Q: What does PBEsol on r2SCAN geometries give for titanium in place of an palladium atom in amorphous Pd80Si20 (avg. over sites) (remark: not checked against measurements; a learned potential made the glass; sites were chosen for an easy hop of the host's atom)?
A: The energy gained on bringing a Pd vacancy from far away to a neighbouring site is -0.10 eV and the Em (hop into adjacent Pd vacancy) is 0.43 eV.